We ran HSE06 hybrid DFT on ordered Cd0.6Mg0.4Se0.6Te0.2S0.2 (Cm, monoclinic) and found that its E_form is -0.97 eV per atom. When C5H6N2S5 (P-1, triclinic) is calculated with DFT-LDA (remark: doubtful: it includes the strain energy of another functional's geometry), the E_form is -0.08 eV per atom. When Ir2W3Ta (Cmmm, orthorhombic) is calculated with MACE-MPA-0 (machine-learned potential), the E_form is -0.18 eV per atom. We ran r2SCAN meta-GGA on Zn2CdMg3S6 (Cm, monoclinic) and found that its E_form is -1.28 eV per atom.